DFT results

compound; symmetry; case; functional; remark; result; lab value
1T-CrTe2; P-3m1; sheet, 1 layer; DFT (PBE); -; net magnetic moment μ 0.8 μB per atom; -
BiSSbTe2; R3m; 2D slab, 2 layers thick; PBE+D3; doubtful; valence band maximum below the vacuum level 4.4 eV; -
ferroelectric LiNbO3(11-20) surface; -; 5.2 Å slab; HSE06@PBE; -; electron affinity χ 2.1 eV; LiNbO3 (R3c): electron affinity = 1.5 eV
GaInO3; P6_3/mmc; nitrogen atom occupying an oxygen lattice site (3-fold site), sublattice concentration 1/18; MACE-MPA-0 (machine-learned potential); -; energy of substitution 4.1 eV; -
SbTe2Tl(11-20) surface; R-3m; 11.2 Å slab; DFT (PBE); -; valence band maximum below the vacuum level 4.3 eV; -
dhcp Al(10-10) surface; P6_3/mmc; 4.9 Å slab; PBE+D3(BJ); -; calculated energy gap 0.0 eV; bulk Al (phase not stated): band gap = 0 eV (a metal, no gap)
BN; P-6m2; sheet, 4 layers; hybrid DFT (HSE06); doubtful; valence band maximum below the vacuum level 6.7 eV; -
PbTa3; Pm-3n; -; PET-OMat-S (machine-learned potential); -; volume per atom 19 Å^3/atom; -
GaBP2; P-4m2; -; SevenNet-0+D3(BJ) (machine-learned potential); doubtful: the cell and its end members may not have kept one structure; mixing energy relative to GaP and BP in the F-43m structure 172.1 meV atom⁻¹; -
GeSi5W3; Cm; gallium atom occupying a silicon lattice site (site 1 of 5), sublattice concentration 1/15; DFT (PBE); doubtful: it includes the strain energy of another functional's geometry; energy of substitution 0.6 eV; -
BaO6PbSnZr; F-43m; -; DFT (PBE); doubtful: the cell and its end members may not have kept one structure; mixing energy relative to Ba2ZrSnO6 and Pb2ZrSnO6 in the Fm-3m structure -0.659 meV atom⁻¹; -
AlGa2InO6; R3; -; PBEsol+D3; -; "calculated largest energy gap near the Fermi level 2.584 eV; calculated gap between the highest occupied and lowest unoccupied levels 2.584 eV"; -
AgAl2Cu2Ni(110) surface; P4mm; 8.6 Å slab; DFT (PBE); -; workfunction 4.6 eV; -
CuPt-ordered AsGa2P; -; -; DFT (PBE); -; "a 3.977 Å; c 19.76 Å"; -
Cu2InAlO4; C2/m; -; DFT (PBE); -; incompressibility 141 GPa; -
FePTe3; -; neutral vacant phosphorus site in a sheet, 30 atoms per supercell; DFT (PBE); -; "geometric thickness (center to center of the outermost atoms) 3.114 Å; maximum host-atom displacement 1.048 Å"; -
CsCl-type TiZn(110) surface; -; 6.6 Å slab; DFT (PBE); doubtful: it includes the strain energy of another functional's geometry; E_surf 2.1 J m-2; -
Tl2O; R-3m; -; rVV10; doubtful; conduction-band effective mass 0.16 m_0; -
C4GeSi5; Cm; neutral vacant silicon site (next to 2 C), 30 atoms per supercell; DFT (PBEsol); -; density of electronic states g(E) within roughly 0.4 eV on either side of the Fermi level 0.138 states/eV per atom; -
Ge4SiSn(11-20) surface; P3m1; 4.1 Å slab, dangling bonds saturated with H; rev-vdW-DF2; -; electron affinity χ 3.4 eV; -
Al5Co; P2/m; neutral vacant cobalt site, +2% biaxial strain in the (001) plane (cubic {111}), 24-atom supercell, Co-rich conditions; SevenNet-l3i5 (machine-learned potential); -; ΔE_f 0.8 eV; -
Ag2Y(100) surface; I4/mmm; 5.4 Å slab; PW91; -; density of electronic states g(E) within roughly 0.2 eV on either side of the Fermi level 0.822 states/eV per atom; -
B31 GeRh(001) surface; -; 12.9 Å slab; DFT (PBE); -; density of electronic states g(E) within roughly 0.2 eV on either side of the Fermi level 0.460 states/eV per atom; -
HgMnSSe(11-20) surface; P3m1; 4.1 Å slab; SevenNet-0 (machine-learned potential); -; E_surf 0.2 J m-2; -